DFT results

| Compound | Space group | System | Method | Remark | Result |
|---|---|---|---|---|---|
| rh-In2O3(0001) slab | - | 9.7 Å film | r2SCAN | - | surface energy 1.4 J/m2 |
| Hf2VTe6 | C2/m | sheet, 2 layers | rVV10 | doubtful | density of states within about 0.2 eV of the Fermi level 0.527 states/eV per atom |
| MgBeHg6S8 | No. 216 | - | HSE12 | doubtful: it includes the strain energy of another functional's geometry | energy of mixing from BeHg3S4 and MgHg3S4 in the P-43m structure 16.92 meV/atom |
| MgSc6SnN8 | No. 111 | point defect Va_N (q = 0) (next to 1 Mg and 3 Sc), 32-atom cell, from the pure elements | MS1 | doubtful: it includes the strain energy of another functional's geometry | defect formation energy 3.8 eV |
| WMoSSe3 | - | neutral Se vacancy (site 1 of 3) in a sheet, 36-atom cell | r²SCAN-L | doubtful | ionization energy 5.6 eV |
| PdPt3O2Cl4 | No. 12 | - | r2SCAN | - | mean electron mass 1.39 m_e |
| CoI3 | No. 148 | nanosheet, 1 layer | r²SCAN+rVV10 | - | computed band gap 1.2 eV |
| Fe3N2(100) slab | No. 62 | 8.5 Å film | PBEsol | doubtful | work function 4.3 eV |
| BaSr3O4 | Pm-3m | Br substituting for O (next to 2 Ba and 4 Sr), 1 in 16 | r2SCAN | - | lattice constant a 5.344 Å; mean distance from the doped site to its 6 nearest neighbours 2.916 Å; change in volume per atom 4.190 % |
| HfZrNb2S8 | C2/m | P substituting for S (site 1 of 4), 1 in 16 | LDA | doubtful: it includes the strain energy of another functional's geometry | substitution energy 1.7 eV |
| β′-MoO3 | No. 14 | point defect Cu_Mo (site 2 of 2), 1 in 8 | r2SCAN | - | mean distance from the doped site to its 4 nearest neighbours 1.915 Å; change in volume per atom -1.722 % |
| FeIr6Pt | No. 123 | point defect Va_Fe (q = 0), 32-atom cell, from the pure elements | r²SCAN+rVV10 | - | defect formation energy 2.7 eV |